Calculated properties

- MnCo3 in P6_3/mmc: HISS average volume per atom 13.2 A^3/atom
- L10-ordered MnGa, uniaxial strain ∥ [110]: +3%: GGA-PBEsol (remark: not the ground state) average lateral strain -1.252 %
- Pt in R-3m, +2% biaxial strain in the (0001) plane, other dimensions held: PET-MAD-S 1.6 (machine-learned potential) energy difference ΔE with respect to the unstrained lattice 18.26 meV atom⁻¹, mean in-plane stress σ∥ (positive = tensile) 8.951 GPa
- EuPo in Fm-3m: GGA-PBEsol (remark: without LO-TO splitting) highest-frequency Γ mode without LO–TO splitting 105 cm^-1
- Pt4CoAl5 in P4/mmm, strained +3% in shear between [001] and [100]: GGA-PBEsol near-Fermi-level density of states (DOS, window half-width ≈ 0.2 eV) 0.380 states/eV per atom, spin polarisation near the Fermi level 1.83 %, highest spin magnetic moment among all atomic sites 0.686 Bohr magnetons, energy difference ΔE with respect to the unstrained lattice 3.732 meV atom⁻¹, stress in shear 2.864 GPa
- CaAsP in Pna2_1: DD-RSH-CAM calculated lowest direct bandgap 1.914 eV
- RuPt6Ag3 in P3m1, in the RuCo6Ag3 lattice: HSE06 hybrid DFT calculated electronic band gap 0.00 eV
- C18H15BrF3NO in P1: r²SCAN+rVV10 (remark: doubtful) hole effective mass (harmonic mean over directions) 4.298 mₑ
- ordered InP0.2As0.8 in Imm2, +1.5% (100) biaxial strain: PBEsol0 (remark: doubtful: the k-mesh, or the interpolation on it, may be too coarse) calculated lowest direct bandgap 0.831 eV
- Pd2Sn3 in P6_3/mmc, -3% (10-10) biaxial strain: r2SCAN meta-GGA near-Fermi-level density of states (DOS, window half-width ≈ 0.2 eV) 0.298 states/eV per atom, energy difference ΔE with respect to the unstrained lattice 15.74 meV atom⁻¹, mean in-plane stress σ∥ (positive = tensile) -3.713 GPa
- NbW5Mo in Fmm2, +1.5% (001) biaxial strain: r2SCAN meta-GGA maximum first-shell W–neighbour separation r_max 3.241 Å, perpendicular strain ε⊥ along the (001) normal -1.255 %
- NbO2 in Pa-3: r2SCAN meta-GGA density 6.430 g/cm^3, average distance from each atom to its closest neighbor 2.065 Å, lattice parameter a 5.053 Å, average of the 6 shortest interatomic distances from the Nb site 2.065 Å; vs measured: NbO2 (I41/a): density 5.9 g/cm³ (X-ray)
- Zr2NiGeSi in C2/m, -2.4% biaxial strain in the (001) plane: HSE06 hybrid DFT near-Fermi-level density of states (DOS, window half-width ≈ 0.2 eV) 0.394 states/eV per atom, energy difference ΔE with respect to the unstrained lattice 18.57 meV atom⁻¹, mean in-plane stress σ∥ (positive = tensile) -8.138 GPa
- ordered Ti0.8Zr0.2Se2 in P-3m1, strained +1.5% in shear between [1-100] and [11-20]: DFT-LDA calculated electronic band gap 0.00 eV
- Fr2KScCl6 in Fm-3m: GGA-PBEsol (remark: doubtful) conduction-band effective mass 2.29 mₑ
- FeCo4Si in C2/m: r2SCAN meta-GGA magnetic moment per atom 1.44 μB/atom
- CoAgAu5 in R3m, NSP calculation: GGA-PBEsol average volume per atom 16.0 A^3/atom
- BaCa2Ag3O6 in C2/m: DFT-LDA formation energy -1.90 eV atom⁻¹
- RhPt5 in P4/mmm, +3% (001) biaxial strain: r²SCAN-L near-Fermi-level density of states (DOS, window half-width ≈ 0.2 eV) 1.871 states/eV per atom
- IrPt3Cu2Al3 in Pmm2: vdW-DF near-Fermi-level density of states (DOS, window half-width ≈ 0.2 eV) 0.431 states/eV per atom
- MgHgSn2O6 in R3: MACE-MPA-0 (machine-learned potential) lowest optical-branch frequency at the BZ center (negative for an imaginary mode) 72.62 cm^-1
- ordered GaP0.875Sb0.125 in I-42m, +0.8% (001) biaxial strain: PET-OMAD-S (machine-learned potential) average volume per atom 21.2 A^3/atom
- Ti3Nb2Ru3 in Cmmm: PET-MAD-S 1.6 (machine-learned potential) average volume per atom 15.6 A^3/atom
- VAl12 in Im-3: PET-OMat-S (machine-learned potential) average volume per atom 16.7 A^3/atom